DFT results

tetragonal intermetallic Mo₁₀CuAgAl₄ (I4̄2m) by N12 → near-Fermi-level density of states (DOS, window half-width ≈ 0.4 eV) 0.646 states/eV per atom
tetragonal yttrium aluminum oxide (Y₆Al₃O₂) (I4/mmm), lattice fixed to that of Y₆In₃O₂ by PBEsol → near-Fermi-level density of states (DOS, window half-width ≈ 0.4 eV) 0.619 states/eV per atom, polycrystalline shear modulus in the Voigt-Reuss-Hill approximation 29.56 GPa, VRH-averaged elastic modulus E 75.71 GPa, c11 102.8 GPa, c12 48.86 GPa, c13 35.13 GPa
rhombohedral barium strontium copper arsenide (Ba₂SrCu₃As₃) (R32), +1% strain along [112̄0], no Poisson relaxation by vdW-DF2 → near-Fermi-level density of states (DOS, window half-width ≈ 0.4 eV) 0.269 states/eV per atom
NbMoW4CN5 (Pm) by r2SCAN-L → near-Fermi-level density of states (DOS, window half-width ≈ 0.4 eV) 0.447 states/eV per atom
monoclinic hafnium vanadium tin sulfide (HfV₂SnS₈) (P2/m), spin-unpolarized by r²SCAN → near-Fermi-level density of states (DOS, window half-width ≈ 0.4 eV) 0.629 states/eV per atom
hexagonal intermetallic BaMg₆Ag₄ (P6̄m2), sheared by +4.5% between the [112̄0] and [0001] axes by r²SCAN → near-Fermi-level density of states (DOS, window half-width ≈ 0.4 eV) 0.510 states/eV per atom, E_strain 2.055 meV per atom, stress in shear 0.723 GPa
hexagonal Laves phase Mn2Co3Ge (P63/mmc), -0.5% biaxial strain in the (11-20) plane by PBEsol → near-Fermi-level density of states (DOS, window half-width ≈ 0.4 eV) 1.173 states/eV per atom, spin polarisation in the vicinity of the Fermi level -33.37 %, maximum site-projected spin moment 3.308 μ_B, E_strain 0.272 meV per atom, average of the two in-plane principal stresses (tension taken as positive) -1.238 GPa
tetragonal intermetallic TiV₃Co₈ (P4̄m2), lattice fixed to that of TiV₃Cr₈ by r²SCAN → near-Fermi-level density of states (DOS, window half-width ≈ 0.4 eV) 1.165 states/eV per atom, spin polarisation in the vicinity of the Fermi level -15.13 %, maximum site-projected spin moment 1.748 μ_B
trigonal lithium tungsten fluoride (Li₂WF₆) (P3̄1m), ordered P3̄1m structure with 67% unlike-atom pairs by r²SCAN (remark: doubtful: the average over energy may be far from the value at the Fermi level itself, and can even change the other way) → near-Fermi-level density of states (DOS, window half-width ≈ 0.4 eV) 0.896 states/eV per atom
Ta6CP5 (Amm2) by optPBE-vdW → near-Fermi-level density of states (DOS, window half-width ≈ 0.4 eV) 0.297 states/eV per atom
Zr2Pt2Se5Te3 (P3m1), +2.4% biaxial strain in the (0001) plane, other dimensions held by r2SCAN+D3(BJ) → near-Fermi-level density of states (DOS, window half-width ≈ 0.4 eV) 0.314 states/eV per atom, E_strain 13.56 meV per atom, average of the two in-plane principal stresses (tension taken as positive) 3.540 GPa
trigonal AlN₃P₂ (P3̄m1) by rev-vdW-DF2 → near-Fermi-level density of states (DOS, window half-width ≈ 0.4 eV) 0.185 states/eV per atom
HfZrSbAs (P-3m1) by mBEEF → near-Fermi-level density of states (DOS, window half-width ≈ 0.4 eV) 0.273 states/eV per atom, energy relative to the P6̄m2 ordering 1.183 meV per atom
Ni2Si (Pnma), +2% uniaxial strain along [010], other dimensions held by SCAN+rVV10 → near-Fermi-level density of states (DOS, window half-width ≈ 0.4 eV) 0.406 states/eV per atom
Mn4P3 (C2/m), at 3 GPa by HSE06 → near-Fermi-level density of states (DOS, window half-width ≈ 0.4 eV) 0.343 states/eV per atom, spin polarisation in the vicinity of the Fermi level -25.58 %, maximum site-projected spin moment 3.602 μ_B
monoclinic intermetallic Fe₂Al₉ (P2₁/c) by PBEsol → near-Fermi-level density of states (DOS, window half-width ≈ 0.4 eV) 0.473 states/eV per atom
Cu10AlIn (P-62m), -1% biaxial strain in the (0001) plane by r²SCAN → near-Fermi-level density of states (DOS, window half-width ≈ 0.4 eV) 0.268 states/eV per atom, E_strain 2.402 meV per atom, average of the two in-plane principal stresses (tension taken as positive) -3.136 GPa
tetragonal magnesium iridium oxide (MgIr₂O₆) (P4₂/mnm) by LDA → near-Fermi-level density of states (DOS, window half-width ≈ 0.4 eV) 0.510 states/eV per atom
orthorhombic F₂MoOTl (Imma), C2/m-ordered by r²SCAN → near-Fermi-level density of states (DOS, window half-width ≈ 0.4 eV) 0.482 states/eV per atom
orthorhombic hafnium titanium tantalum silicide (Hf₃TiTa₄Si₄) (Amm2), under uniaxial strain of -2% in the [010] direction by TPSS → near-Fermi-level density of states (DOS, window half-width ≈ 0.4 eV) 0.494 states/eV per atom
tetragonal CCrNNb (P4/mmm), (001)-plane biaxial strain: +2.4% by PBEsol → near-Fermi-level density of states (DOS, window half-width ≈ 0.4 eV) 0.370 states/eV per atom, maximum site-projected spin moment 2.451 μ_B, E_strain 20.10 meV per atom, average of the two in-plane principal stresses (tension taken as positive) 13.09 GPa
monoclinic Mo₃SSe₇Ta (Pm) by GFN1-xTB (tight binding) → near-Fermi-level density of states (DOS, window half-width ≈ 0.4 eV) 0.424 states/eV per atom
orthorhombic zirconium nickel germanide (Zr₃Ni₄Ge₄) (Immm), sheared by +3% between the [100] and [010] axes by PBEsol → near-Fermi-level density of states (DOS, window half-width ≈ 0.4 eV) 0.440 states/eV per atom, E_strain 4.890 meV per atom, stress in shear 3.547 GPa
triclinic Hf₁₂STe₃ (P1), (001)-plane biaxial strain: +2.4% by PBEsol → near-Fermi-level density of states (DOS, window half-width ≈ 0.4 eV) 0.700 states/eV per atom, E_strain 16.43 meV per atom, average of the two in-plane principal stresses (tension taken as positive) 5.091 GPa
rhombohedral intermetallic W₆Ni₇ (R3̄m), (0001)-plane biaxial strain: +0.5% by WC → near-Fermi-level density of states (DOS, window half-width ≈ 0.4 eV) 1.093 states/eV per atom
monoclinic C₂MoN₄RuTa₄ (Cm), (001)-plane biaxial strain: +0.5% by HSE06 → near-Fermi-level density of states (DOS, window half-width ≈ 0.4 eV) 0.261 states/eV per atom
trigonal intermetallic Nb₁₀Pb₇ (P3̄1m), (0001)-plane biaxial strain: -0.8% by r2SCAN+SOC → near-Fermi-level density of states (DOS, window half-width ≈ 0.4 eV) 0.604 states/eV per atom, E_strain 1.525 meV per atom, average of the two in-plane principal stresses (tension taken as positive) -1.453 GPa
tetragonal intermetallic NbRu₅CoAl₅ (I4̄m2), 9 GPa by r²SCAN → near-Fermi-level density of states (DOS, window half-width ≈ 0.4 eV) 0.500 states/eV per atom
monoclinic intermetallic Fe₁₀CoPd (C2/m), +2% strain along [010], no Poisson relaxation by PBEsol → near-Fermi-level density of states (DOS, window half-width ≈ 0.4 eV) 0.838 states/eV per atom, spin polarisation in the vicinity of the Fermi level -12.33 %, maximum site-projected spin moment 2.748 μ_B, E_strain 3.446 meV per atom, tension-positive uniaxial stress 4.897 GPa
triclinic intermetallic Au₈In₂Bi (P1̄), (100)-plane biaxial strain: +1.6% by PBEsol → near-Fermi-level density of states (DOS, window half-width ≈ 0.4 eV) 0.326 states/eV per atom, E_strain 2.921 meV per atom, average of the two in-plane principal stresses (tension taken as positive) 1.516 GPa
rhombohedral scandium zirconium nitride (Sc₈ZrN₆) (R3̄) by MS-PBEl → near-Fermi-level density of states (DOS, window half-width ≈ 0.4 eV) 0.335 states/eV per atom
orthorhombic intermetallic Ti₅VAg₈ (Cmmm), (001)-plane biaxial strain: +2.4% by PBEsol (remark: not the ground state) → near-Fermi-level density of states (DOS, window half-width ≈ 0.4 eV) 0.756 states/eV per atom, spin polarisation in the vicinity of the Fermi level 14.37 %, maximum site-projected spin moment 2.076 μ_B, E_strain 14.47 meV per atom, average of the two in-plane principal stresses (tension taken as positive) 5.543 GPa